| formula | space group | case | functional | remark | energy of substitution [eV] |
|---|---|---|---|---|---|
| InGaAl2P4 | Pm | substitutional Sn impurity at the In site, on 1 of 4 sublattice sites | revPBE+D3(BJ) | doubtful: it includes the strain energy of another functional's geometry | 1.0 |